DFT results

Q: What does HSE06 give for the (001) surface plane of NbRh5Zr6 [#71] (film thickness 20.6 Å)?
A: The workfunction is 4.0 eV.

Q: What does r2SCAN+rVV10 give for FrNa2S4Sb [#121]?
A: The formation enthalpy is -1.0 eV atom⁻¹.